{"formula": "TaN", "sg": "P-6m2", "case": "interstitial Os", "xc": "DFT (r2SCAN)", "Bader charge of Os [e]": -0.63, "magnetic moment of Os [μB]": 0, "relaxation volume [Å³]": 25.9, "shortest Os-N distance [Å]": 1.92, "shortest Os-Ta distance [Å]": 2.32}
{"formula": "orthorhombic NiSi", "sg": "Pnma, orthorhombic", "case": "Os on the Si site (Os_{Si})", "xc": "DFT (r2SCAN)", "Bader charge of Os [e]": -0.54, "magnetic moment of Os [μB]": 0, "relaxation volume [Å³]": 2.1, "shortest Os-Ni distance [Å]": 2.42, "shortest Os-Si distance [Å]": 2.50}
{"formula": "tetragonal WSi₂", "sg": "I4/mmm, tetragonal", "case": "Os diffusing by the vacancy mechanism, on W's site, paired with a vacancy of W", "xc": "DFT (r2SCAN)", "Bader charge of Os (in the lowest state) [e]": -1.18, "magnetic moment of Os (in the lowest state) [μB]": 0, "relaxation volume (in the lowest state) [Å³]": -4.7, "shortest Os-Si distance (in the lowest state) [Å]": 2.59, "shortest Os-W distance (in the lowest state) [Å]": 3.18}